r2SCAN predicts that Al8 B1 C16 F1 Nb24 in P6̄m2, #187 (spin-unpolarized) has a ΔH_f of -0.60 eV per atom.